DFT results

Pa2O2Cl5 (space group No. 65) | r2SCAN+rVV10 | distance to the next valence band of its spin: 2.79 eV
RuRaCl6 (space group No. 15) | r2SCAN+rVV10 | distance to the next valence band of its spin: 0.02 eV